Simulation summary

With r²SCAN molecular dynamics, we obtain for the recoil ejection of Si from the surface of H-terminated Si0.5Ge0.5(100)-(2×1) (one H per dimer atom) (kick along the outward normal to the Si atom, which has 3 Si-Ge and 1 Si-Si bonds to the surface and lies 2.69 Å below the highest atom, 1.22 nm² cell at 0 K, one trajectory after a recoil of 11.6 eV) a height of the Si atom above its initial position at 6.16 fs of 0.54 Å, a height of the Si atom above its initial position at 13.05 fs of 1.07 Å, a height of the Si atom above its initial position at 19.52 fs of 1.51 Å, a height of the Si atom above its initial position at 27.62 fs of 2.02 Å, a height of the Si atom above its initial position at 36.2 fs of 2.53 Å and a height of the Si atom above its initial position at 45.46 fs of 3.04 Å.